1. amorphous-phase InGaZnO₄, O atom (bonded to 2 In and 1 Ga; to 2 In and 2 Ga without the defect; 3.27 Å from the defect) at an O vacancy (charge +2; the missing O was bonded to 1 Ga and 3 Zn; nearest metals Zn at 2.1 Å, Zn at 2.6 Å, Zn at 2.7 Å, Ga at 2.9 Å and In at 3.5 Å): r2SCAN (remark: not checked against measurements; a learned potential made the glass; without the cell's charged background, about 0.2 eV higher per unit of positive charge; with the core hole its sign may differ) initial-state O 1s core-level binding energy shift relative to the O average in the defect-free film -0.09 eV, initial-state chemical shift of the O 1s XPS binding energy from the same atom's defect-free value 0.00 eV